## Mn-Fe compound MnFe3 [Pmm2, No. 25]
PW91 results
atomic volume: 10.3 Å³ per atom

## SnGe3Si8 [P3m1, No. 156]
DFT-PBE results
atomic volume: 22.3 Å³ per atom

## cadmium zinc sulfide (CdZnS2) [P3m1, No. 156]
DFT-PBE results
remark: doubtful: it includes the strain energy of another functional's geometry
total energy with respect to the Pm structure: 4.53 meV per atom

## Zn5PbS3Se3 [Cm, No. 8], using the PbCd5S3Se3 cell parameters
r²SCAN0 results
theoretical bandgap: 3.30 eV